Simulation summary

monoclinic ordered In0.4Al0.6As(010) surface [Cm], 6.2-Å-thick slab
functional: HSE
surface energy: 0.72 J/m²

orthorhombic Ti2Ta2Zn(100) surface [Fmmm], 3.5-Å-thick slab
functional: HSE
remark: doubtful: it includes the strain energy of another functional's geometry
surface energy: 2.19 J/m²

orthorhombic ScIrGa2(110) surface [Cmcm], 7.7-Å-thick slab
functional: rev-vdW-DF2
remark: doubtful: it includes the strain energy of another functional's geometry
surface energy: 1.87 J/m²

ZnAlPS [R3m], (11-20) surface, 5.7 Å film
functional: PET-MAD-S 1.6+D3(BJ) (machine-learned potential)
surface energy: 0.98 J/m²

tetragonal CaAg3In(100) surface [I4mm], 6.2-Å-thick slab
functional: HISS+SOC
remark: doubtful: it includes the strain energy of another functional's geometry
surface energy: 0.78 J/m²

tetragonal HgS(001) surface [P42/mnm], 12.5-Å-thick slab
functional: GGA-PBEsol
surface energy: 0.29 J/m²

orthorhombic LaRu2B2(010) surface [Fddd], 6.8-Å-thick slab
functional: r²SCAN
surface energy: 2.04 J/m²

monoclinic Sr2Bi2O2Se3(010) surface [C2/m], 6.1-Å-thick slab
functional: GGA-PBEsol
surface energy: 0.85 J/m²

tetragonal CaPdAgSi2(100) surface [I-4m2], 6.3-Å-thick slab
functional: GGA-PBEsol
surface energy: 1.25 J/m²

hexagonal Mo3Ru2Ni(11-20) surface [P-6m2], 5.4-Å-thick slab
functional: DFT-LDA
remark: doubtful: it includes the strain energy of another functional's geometry
surface energy: 3.15 J/m²

YScFe2CGe2 [Cm], (010) surface, 7.7 Å film
functional: HSE03
remark: doubtful: it includes the strain energy of another functional's geometry
surface energy: 1.38 J/m²

tetragonal Sc5ZrIn4(110) surface [P4/mmm], 4.6-Å-thick slab
functional: r²SCAN
surface energy: 1.12 J/m²

tetragonal Ta5W4Cu(110) surface [P4/mmm], 4.5-Å-thick slab
functional: r²SCAN
surface energy: 2.88 J/m²

tetragonal MnFe2Ni3(101) surface [P4/mmm], 9.5-Å-thick slab
functional: SCAN+rVV10
remark: doubtful: it includes the strain energy of another functional's geometry
surface energy: 2.70 J/m²

tetragonal ordered SrS0.2Se0.8(100) surface [I4/mmm], 4.4-Å-thick slab
functional: GGA-PBEsol
surface energy: 0.68 J/m²

tetragonal Hf5NbRu4(101) surface [P4/mmm], 12.6-Å-thick slab
functional: GGA-PBEsol
surface energy: 2.90 J/m²